First-principles data

[HSE06 hybrid DFT] Sr3Cd2Sb2F4 [I4/mmm] (remark: or more): maximum effective mass of holes over all directions with the HSE06 hybrid functional = 50 mₑ